BN (space group No. 216), complex formed by a boron vacancy defect and silicon replacing boron (Vac_B–Si_B), charge +1, spin 3/2, about Cs symmetry, nucleus: B with 4 N at 1.53 to 1.58 Å, 3.09 Å from the atom with the most spin, mean of 2 alike | HSE06 | boron-11 quadrupole coupling constant (QCC) 0.29 MHz | EFG asymmetry (Vxx − Vyy)/Vzz 0.45 | site spin magnetisation (Voronoi-cell integration) -0.007 electrons | spin-up minus spin-down s occupation in the atom's PAW sphere -0.004 electrons | l = 1 component of the spin population in the atom's PAW sphere -0.012 electrons